| crystal | space group | case | theory | remark | static k value |
|---|---|---|---|---|---|
| NaTlS | P3m1 | - | DFT (PBEsol) | - | 12.0 |
| ZnInAlS₄ | I-4 | (100) plane strained biaxially by +3%, remaining dimensions unchanged | DFT (r2SCAN) | - | 8.5 |
| YSeO₃F | P2₁/m | under uniaxial strain of +1.5% in the [100] direction, other dimensions fixed | DFT (r2SCAN) | - | 7.5 |
| Ca₂Pb₃O₈ | C2/m | under 15 GPa | DFT (r2SCAN) | - | 9.8 |
| CsRbSe | F-43m | - | DFT (PBEsol) | - | 6.5 |
| ZnSiPAs | I2₁2₁2₁ | - | DFT (PBEsol) | doubtful | 13.4 |
| ordered MgSe₀.₇₅Te₀.₂₅ | Cm | +1% uniaxial strain parallel to [010] | DFT (r2SCAN) | - | 7.0 |
| RbLiZnS₂ | C2/c | - | DFT (PBEsol) | - | 9.4 |
| Cu₂SiSe₃ | Cmc2₁ | - | DFT (PBEsol) | doubtful | 13.5 |
| ordered MgS₀.₆Te₀.₄ | Imm2 | - | DFT (PBEsol) | - | 7.7 |
| ScSn₃C₃N | Pm | - | DFT (PBEsol) | - | 14.2 |
| LiLuS2 | R-3m | - | DFT (PBEsol) | - | 17.5 |
| CN | Pnnm | - | DFT (PBEsol) | - | 6.7 |
| CsKPbF₆ | P3m1 | (0001) plane strained biaxially by -3% | DFT (r2SCAN) | - | 10.7 |
| Sr₂Ca₂Bi₂S | I4/mmm | - | DFT (PBEsol) | doubtful | 29.9 |
| SrMg2Sb2O8 | R-3 | on the lattice of SrMg2P2O8 | r2SCAN+D3(BJ) | - | 14.9 |